Calculated properties

[r2SCAN] polar orthorhombic (Pca21) ZrO2 with Sc on 6.25% of the cation sites and Ta on 6.25% of the cation sites, at zero stress, single quasirandom Zr28Sc2Ta2O64 supercell without domain walls, tensor axes: 1 long axis, 3 along P (P = 0 in fluorite) (remark: not checked against measurements): piezoelectric coefficient e33 = -1.49 C/m2, piezoelectric coefficient e31 = -2.14 C/m2, piezoelectric coefficient e32 = -1.90 C/m2, piezoelectric coefficient e15 = -0.34 C/m2, piezoelectric coefficient e24 = 0.73 C/m2
[ωB97M-V/C-PCM//B3LYP-D4] the aqueous cleavage of the Ge-Te bond of GeH2(OH)-TeGeH3 (a cluster model of GeTe) by HF, 3 further explicit waters, etchant at 1 mol/L, an alternative to the lowest path found, associative path (remark: this method missed its lab check): Δ‡G at 25 °C (greatest increase from the reactants or any preceding local minimum) = 75.6 kJ mol⁻¹
[LAK] ZrPtGa (P-62m), r2SCAN structure: ρ₀λ product along a (constant mean free path approximation) = 489 ×10⁻¹⁶ Ω m², (ρ₀λ)_c, constant mean free path = 9.65 ×10⁻¹⁶ Ω m², ρλ (constant λ, from direction-averaged σ) = 27.8 ×10⁻¹⁶ Ω m²
[HISS] missing O atom near the interface of amorphous Al2O3 with amorphous In3GaZn2O8, 0.6 Å into the amorphous In3GaZn2O8 from interface 2, total charge +2, reaction: H in the O vacancy + H on a nearby anion → the vacancy + H2 (remark: one path at one site in one model; the end is hardly a minimum; the reactants have a lower arrangement; not checked against measurements): ΔE = E_final − E_initial = 1.28 eV
[HSE06] a-InGaZnO (In:Ga:Zn = 1:3:6) with one O atom replaced by F, O site originally coordinated by two Zn (1.92, 1.97 Å), one Ga (2.03 Å) and one In (2.23 Å) (remark: a learned potential made the glass; not checked against measurements; one site in one model; a lower form of another sort isn't counted): energy change on filling the oxygen vacancy from ½F2 (charge 0 before and +1 after, Fermi level at the conduction band edge, negative if favourable) = -4.02 eV
[PBEsol] interstitial F in a stack of a-Al2O3 between W(110) electrodes, O-enriched by 6.2 per nm², at interface 1, 1.8 Å away from the last atomic plane of the electrode, 8.8×10¹³ cm⁻² (remark: one site in one model; only its sign was checked against measurements): shift of the metal/oxide barrier for electrons (positive toward higher effective work function) = 0.19 eV
[HSE06] oxygen interstitial in an amorphous Al2O3 capacitor stack with TaN(001) electrodes and 4.8 additional O atoms per nm², 8.8 Å from the electrode's outer plane at interface 2, in the amorphous Al2O3, 8.0×10¹³ per cm² (remark: one site in one model; includes a wider rearrangement of the stack; a lone defect's would differ; only one void was searched; not checked against measurements): E_f at the electrode's E_F (O2 molecule reference) = -2.32 eV
[PBEsol] MnP-type NiSi, As on the Si site (remark: not checked against measurements): lowest eigenvalue of the elastic dipole tensor (positive for lattice expansion) = 3.3 eV, intermediate principal elastic dipole component (sign convention: positive = expansive) = 4.4 eV, largest principal value of the elastic dipole tensor (positive for lattice expansion) = 4.5 eV
[RPBE//r2SCAN+rVV10] bare Ir(111), reaction WCl5 → WCl4* + Cl* (dissociative adsorption), 1.02 nm² cell (remark: r2SCAN+rVV10 missed its lab check on barriers): energy barrier measured from the adsorbed state = 0.24 eV, apparent barrier referenced to separated reactants = -0.70 eV, activation energy for the back reaction = 0.33 eV
[LDA on r2SCAN+rVV10 geometries] unsupported 8-cation-layer (011) slab cleaved from ferroelectric o-HfO2 (Pca21), c as the polar axis, negative surface decorated with H⁺ and positive surface with OH⁻, 1 of each per 1×2 cell of area 74 Å² (remark: not checked against measurements; includes the effect of the field from its faces' net charge; rough, as the bare film leaves this phase): H2O uptake energy of the bare film, normalised to the number of charge pairs placed on its faces (negative if favourable) = 0.063 eV
[r2SCAN ΔSCF] amorphous In-Zn oxide (In:Zn = 1:3), Zn atom (neighbours O at 1.94, 1.96 and 1.97 Å; H at 1.74 Å; nearest metal Zn at 3.03 Å; 1.74 Å from the defect) at an O vacancy holding one H (charge +1; as H on metal; the missing O was bonded to 1 In and 3 Zn; nearest metals Zn at 1.9 Å, In at 2.1 Å, Zn at 2.3 Å, Zn at 2.8 Å and Zn at 3.2 Å) (remark: not checked against measurements; a learned potential made the glass; without the cell's charged background, about 0.2 eV higher per unit of positive charge): Zn 2p core-level shift (CLS) from the mean Zn binding energy in the pristine film = 0.45 eV
[ωB97X-D3(BJ)] reactant complex of the gas-phase reaction Hf(CH3)2Cp2 + Si(OH)2(OSiH3)2 → Hf(OSi(OH)(OSiH3)2)(CH3)Cp2 + CH4, singlet; second reactant: a molecular model of a geminal silanol; surface modeled: silica: H-C bond distance (bond that forms during the reaction) = 2.15 Å, bond order (Mayer) of the H–C bond formed on going from reactants to products = 0.09
[PBE0-D3(BJ)/SMD//B3LYP-D4] Sn–O bond cleavage in the tin silicate cluster model Sn(OH)3–OSi(OH)3 by aqueous H2O2 with the reagent's O–O bond left intact, 3 additional explicit H₂O, etchant at 1 mol L⁻¹, path starting with binding of the new group at the metal center (remark: this method missed its lab check; the change with temperature is unreliable; the metal has fewer neighbors than in many solids, so may react far more easily than its film; the metal may hold too few waters; ωB97M-V's barriers on metals are below measured ones; forms with a further bridge, which can be much lower, were left out): log10 of the reaction rate per bond in 1/s from the Eyring equation at 80 °C with 1 M etchant = 5.7
[PBEsol ΔSCF on HSE06 geometries] monoclinic HfO2(001) on amorphous SiO2, O atom (bonded to 1 Si at 1.61 Å and 2 Hf at 2.26 to 2.29 Å; 4.7 Å from the defect's centre; 0.2 Å into the monoclinic HfO2 from the interface) at an O vacancy with 2 La in place of 2 Hf beside it (charge 0; 0.9 Å into the monoclinic HfO2 from the interface) in a stack (remark: atoms' shifts narrowly missed their lab check; one small model of the interface; includes a wider rearrangement of the stack): change in the same atom's O 1s binding energy on introducing the defect = 0.09 eV, initial-state O 1s binding energy shift relative to the same atom in the defect-free structure = 0.10 eV, final-state term of ΔE_B(O 1s) relative to the same atom in the defect-free model = -0.01 eV
[a mean-field microkinetic model on rev-vdW-DF2 (worse than guessing on published processes)] thermal ALD of RuAl on Al-terminated RuAl(100) from Ru(acac)2(CO)2, then Al(C2H5)3, doses: 10 Pa for 2 s then 100 Pa for 10 s, with 5 s purges, acac: acetylacetonate (remark: this model missed its lab check; the model has no sink for the precursor's carbon, so any that stays limits growth; no growth of RuAl, with solid Al2O3 favoured; that may be false, as this functional puts deposition too far uphill; the co-reactant alone keeps depositing its own metal): net areal density of Al atoms added per cycle at 200 °C = 0.00 atoms/nm², net areal density of Ru atoms added per cycle at 200 °C = 0.00 atoms/nm², net areal density of Al atoms added per cycle at 300 °C = 0.00 atoms/nm², net areal density of Ru atoms added per cycle at 300 °C = 0.00 atoms/nm²
[rev-vdW-DF2] *TiF → *Ti + *F on TiSi2(021) (C49 phase, Si-terminated, a < c < b) (remark: this method puts whole depositions too far uphill): reaction energy with each species adsorbed separately = 0.89 eV
[r2SCAN] amorphous 3:1:1 indium-gallium-zinc oxide, O atom (bonded to 3 In and 1 Zn; 3.63 Å from the defect) at interstitial H (charge -1; as a hydroxyl; nearest metals In at 2.5 Å, Zn at 2.7 Å, In at 2.7 Å, In at 2.8 Å and Zn at 3.1 Å) (remark: not checked against measurements; a learned potential made the glass; it may ionize in a larger cell; metals trap two of the electrons, and in HSE06 such forms are almost never as stable as charge +1; without the cell's charged background, about 0.2 eV higher per unit of positive charge; with the core hole its sign may differ): O 1s BE shift (initial state only) vs. mean O BE of the defect-free film = -0.31 eV, initial-state contribution to the O 1s binding energy shift, referenced to the same atom with no defect present = 0.02 eV
[ωB97M-V//ωB97X-D3(BJ)] gaseous TiCl(NH2), name: amidochlorotitanium: positive-ion energy change on relaxing from the neutral's geometry = -0.24 eV, change in anion energy upon geometry optimization from the neutral structure = -0.08 eV
[r2SCAN] am-InGaZnO4, In atom (bonded to 6 O; 2.70 Å from the defect) at interstitial H (charge +1; as a hydroxyl; nearest metals Zn at 2.2 Å, Ga at 2.4 Å, In at 2.7 Å, Ga at 2.8 Å and In at 2.9 Å) (remark: not checked against measurements; a learned potential made the glass; without the cell's charged background, about 0.2 eV higher per unit of positive charge; with the core hole its sign may differ): In 1s BE shift (initial state only) vs. mean In BE of the defect-free film = -0.03 eV, initial-state contribution to the In 1s binding energy shift, referenced to the same atom with no defect present = 0.05 eV
[r2SCAN-D4//ωB97X-D3(BJ)] reaction GeBrI3(g) → GeI3(g) + Br(g) (remark: not checked against measurements): BDE(0 K) = 2.84 eV
[r2SCAN on r2SCAN+rVV10 geometries] t-ZrO2 (101) slab in vacuum (P42/nmc, 5 cation layers), Miller indices referred to a 3.6 × 3.6 × 5.2 Å cell, 2 H2O adsorbed per 45 Å² surface cell on each side (remark: the same calculation in r2SCAN+rVV10 missed its lab check): surface formation energy (mean of both faces, relative to the crystal and free H2O at 0 K) = 0.28 J m-2, adsorption energy per H2O relative to the bare film (negative if favorable) = -1.366 eV
[optB88-vdW//r2SCAN+rVV10] amorphous SiO2 surface with an OH density of 4.1 nm⁻², bis(cyclopentadienyl)dimethylhafnium adsorbed on a full inhibitor layer of (dimethylamino)trimethylsilane (bound by SiMe3(NMe2) + H* → SiC3H9* + C2H7N; 2.8 per nm²), less one molecule per cell,, in-plane cell area 1.45 nm² (remark: not checked against measurements; one patch of a glass that a learned potential made; the slab has a lower form): adsorption energy of the intact molecule, negative when bound = -1.03 eV
[a collision-limit estimate on ωB97M-V//PBE0-D3(BJ)] gas-phase reaction SiH3(CF3) → SiH3 + CF3 (remark: not checked against measurements): maximum possible log10 k∞ at 200 °C, k∞ in s⁻¹ = -21.5, maximum possible log10 k∞ at 300 °C, k∞ in s⁻¹ = -14.6, maximum possible log10 k∞ at 400 °C, k∞ in s⁻¹ = -9.7
[ωB97X-D3(BJ)] gaseous SiCpCl3⁻, doublet, anion of: trichloro(cyclopentadienyl)silane: vibrational zero-point energy = 2.395 eV